First-principles data

At the LAK ΔSCF on r2SCAN geometries level, a Ga atom (with a share of the trapped electrons; neighbours O at 1.96, 2.01, 2.02 and 2.11 Å; nearest metal Ga at 2.45 Å; 3.15 Å from the defect) at interstitial H (charge -1; as a hydroxyl; nearest metals Ga at 2.3 Å, Ga at 2.8 Å, Ga at 2.8 Å, Ga at 2.8 Å and Ga at 3.2 Å) in amorphous indium-gallium oxide (1:5 In:Ga) (remark: not checked against measurements; a learned potential made the glass; the structure isn't a minimum in HSE06; metals trap two of the electrons, and in HSE06 such forms are almost never as stable as charge +1; without the cell's charged background, about 0.2 eV higher per unit of positive charge) shows a Ga 2p core-level binding energy shift relative to the Ga average in the defect-free film of -0.60 eV.